Calculated properties

Compound & Symmetry & System & Functional & Remark & Result \\
\hline
Al$_2$Ga$_5$P$_4$As$_3$ & R3m, rhombohedral & $\mathrm{Si_{Al}}$ (next to 1 As and 3 P), 1/6 substitution & r²SCAN & - & unit-cell parameter a 3.929 Å; cell parameter along the c axis 66.81 Å; average of the 4 shortest interatomic distances from the doping site 2.342 Å; relative variation of the volume per atom -0.446 % \\
Al$_3$CuCo$_3$Ru & P4mm, tetragonal & $\mathrm{Zn_{Al}}$ (next to 8 Al, 4 Co, 1 Cu and 1 Ru), 1/12 substitution & r²SCAN & - & density of states within about 0.4 eV of the Fermi energy 0.608 states/eV per atom; spin polarisation near the Fermi level -43.52 %; cell spin magnetic moment 17.5 Bohr magnetons; maximum atom-resolved spin moment 2.001 Bohr magnetons \\
Ga$_3$In$_4$Sb$_7$ & R3, rhombohedral & - & HSE & - & theoretical maximum bandgap in the neighbourhood of the Fermi energy 0.426 eV; theoretical HOMO-LUMO gap 0.426 eV \\
NiPt$_3$O$_8$ & - & $\mathrm{V_{Pt}}$[0] in a sheet, supercell size: 36 atoms & AM05 & - & maximum atom-resolved spin moment 0.216 Bohr magnetons \\
Sr$_4$PSe$_2$ & Cmcm, orthorhombic & $\mathrm{As_{P}}$, 1/6 substitution & r²SCAN & - & substitution energy -0.3 eV \\
MoVTa$_4$C$_4$ & P-1, triclinic & $\mathrm{v_{Ta}}$[0] (site 1 of 2), supercell size: 30 atoms & r²SCAN+SOC & - & density of states within about 0.4 eV of the Fermi energy 0.392 states/eV per atom \\
HgZn4Se2Te3 & R3m & - & AM05 & doubtful: it includes the strain energy of another functional's geometry & E$_{form}$ -0.3 eV per atom \\
Lu3Ni2PdPb3 & P-62m & - & r²SCAN & - & E$_{form}$ -0.5 eV per atom \\
SrRh2P2 & I4/mmm & neutral P-on-Rh antisite, 25-atom cell & GGA-PBEsol & - & density of states within about 0.4 eV of the Fermi energy 0.485 states/eV per atom \\
Cu$_8$AuNi$_2$ & - & (001)-oriented slab, ca. 11 Å thick, in the ordered crystal's own setting, outermost Cu sites occupied by Pt & BLYP & - & density of states within about 0.2 eV of the Fermi energy 0.612 states/eV per atom \\
NiZr$_4$S$_8$(100) surface & C2/m, monoclinic & t$_{film}$ = 4.2 Å & HSE & - & density of states within about 0.2 eV of the Fermi energy 0.229 states/eV per atom \\
GaEr & Cmcm, orthorhombic & - & GGA-PBEsol & - & volume per atom 24 A^3/atom \\
quadruple perovskite Al$_4$Mn$_3$YO$_{12}$ & - & $\mathrm{Zn_{Mn}}$, 1/6 substitution & r²SCAN & not the ground state & maximum atom-resolved spin moment 3.768 Bohr magnetons \\
ReMoS$_3$Se & P2/m, monoclinic & - & rev-vdW-DF2 & doubtful: it includes the strain energy of another functional's geometry & E$_{form}$ -0.7 eV per atom \\
Mg$_2$Sr$_3$As$_4$ & C2/m, monoclinic & - & r²SCAN & - & density ρ 4.238 g/cm^3; mean nearest-neighbour distance 2.790 Å; unit-cell parameter a 16.38 Å; cell length b 4.435 Å; cell parameter along the c axis 7.109 Å; cell angle beta (conventional cell) 112.0 ° \\
L12 TiAl3 & Pm-3m & Ni substituting for Al, 1 in 24 & GGA-PBEsol & - & density of states within about 0.4 eV of the Fermi energy 0.498 states/eV per atom \\
Ir$_3$VCa$_2$ & P6$_3$/mmc, hexagonal & $\mathrm{v_{V}}$[0], supercell size: 36 atoms, reference: pure elements & GGA-PBEsol & - & defect formation energy 2.7 eV \\
antiperovskite InTi$_3$N & - & $\mathrm{Si_{Ti}}$, 1/24 substitution & r²SCAN & - & substitution energy 2.6 eV \\
InLa$_2$Si$_2$ & P4/mbm, tetragonal & $\mathrm{La_{In}}$[0], supercell size: 30 atoms & rMS-RPBEl & - & density of states within about 0.4 eV of the Fermi energy 0.496 states/eV per atom \\
TlAt & Fm-3m & (001) surface, 7.0 Å film & HSE & doubtful: the k-points may have missed a band edge, or a crossing of bands & E$_{vac}$ − E$_{CBM}$ 2.6 eV \\
Zn$_3$Pt & - & (100)-oriented slab, approximately 8 Å thick, with Co on the outermost Pt sites & HISS & - & theoretical electronic band gap 0.0 eV \\
AlCuPtTi & F-43m, cubic & - & r²SCAN & - & density of states within about 0.4 eV of the Fermi energy 0.397 states/eV per atom \\
Al$_2$Pd$_5$La(100) surface & I4/mmm, tetragonal & t$_{film}$ = 10.4 Å & PET-MAD-S 1.6 (machine-learned potential) & - & specific surface energy 1.5 J m-2 \\
Ti4C3S & P63/mmc & - & TM & doubtful: it includes the strain energy of another functional's geometry & E$_{form}$ -1.2 eV per atom \\